Within r2SCAN meta-GGA, MgHfCuZn [F-43m] is found to have a bulk modulus K of 105 GPa.
Within r2SCAN+rVV10, Rb3Cu2Cl7 [Ccce] is found to have a bulk modulus K of 23 GPa.
Within r2SCAN meta-GGA, Au₄Ca₅Pt [P4/mmm] is found to have a bulk modulus K of 59 GPa.
Ir₃PdSn₄Sr₂ [P-4m2] was studied in r2SCAN meta-GGA, where its bulk modulus K equals 107 GPa.
Within r2SCAN meta-GGA, La₃Ni₄ [Immm] is found to have a bulk modulus K of 62 GPa.
Within r2SCAN meta-GGA, CaInMgSr [F-43m] is found to have a bulk modulus K of 29 GPa.
AlCoMnTa [F-43m] was studied in r2SCAN meta-GGA, where its bulk modulus K equals 228 GPa.
Within r2SCAN meta-GGA, AgMnCr4S8 [F-43m] is found to have a bulk modulus K of 89 GPa.
Within r2SCAN meta-GGA, CuGe₁₂P₃Si₁₆ [P1] is found to have a bulk modulus K of 86 GPa.
Within r2SCAN meta-GGA, ZnP [Pbca] is found to have a bulk modulus K of 86 GPa.
IrMo₅V₆ [Immm] was studied in r2SCAN meta-GGA, where its bulk modulus K equals 250 GPa.
Na2Yb2B2TeO10 [P21/c] was studied in r2SCAN meta-GGA, where its bulk modulus K equals 111 GPa.
Within r2SCAN meta-GGA, Ba₅In₆ [P-6m2] is found to have a bulk modulus K of 27 GPa.
Within r2SCAN meta-GGA, Ca₅MgZn₂ [I4/mcm] is found to have a bulk modulus K of 26 GPa.
Within r2SCAN+rVV10, C₇H₇CuINO [P2₁2₁2₁] is found to have a bulk modulus K of 12 GPa.
Within r2SCAN meta-GGA, GePtZn₂ [P6₃/mmc] is found to have a bulk modulus K of 130 GPa.